Ba₄Tl₃InBi₄ in Cm, no. 8 | DFT-PBEsol | average nearest-neighbor distance around Bi (CN = 6): 3.290 Å
Bi5SbAs3Se3 in Cm | DFT-PBEsol | average nearest-neighbor distance around Bi (CN = 6): 2.999 Å | average nearest-neighbor distance around Sb (CN = 6): 2.941 Å
In₅BiS₂Se₂Te₅ in Cm, no. 8 | r2SCAN+D3(BJ) | average nearest-neighbor distance around Bi (CN = 6): 2.951 Å | average nearest-neighbor distance around In (CN = 6): 2.964 Å
Sc₆BiSbPS₃ in C2, no. 5 | DFT-r2SCAN | average nearest-neighbor distance around Bi (CN = 6): 2.896 Å | average nearest-neighbor distance around Sb (CN = 6): 2.860 Å
Na₃Bi₂SbTe₆ in C2/m, no. 12 | DFT-r2SCAN | average nearest-neighbor distance around Bi (CN = 6): 3.153 Å | average nearest-neighbor distance around Sb (CN = 6): 3.097 Å